DFT results

Formula & Symmetry & Theory & Formation energy [eV per atom] & observed \\
\hline
Mo$_2$Na$_2$O$_7$ & Cmce & r2SCAN & -2.2 & formation enthalpy = -2245.1 kJ/mol (298 K) \\